First-principles data

Q: What does PBEsol+D3(BJ) give for ZnSiPBi (space group R3m) (at 1 GPa) (remark: doubtful: the k-mesh, or the interpolation on it, may be too coarse)?
A: The DOS(EF) is 0.639 states/eV per atom and the average Fermi velocity is 5.194 10⁵ m/s.

Task: estimate the HSE06@PBE result for monoclinic Al4As3Sb (space group Cm) (-0.5% biaxial strain in the (010) plane).
Answer: computed smallest direct gap 1.706 eV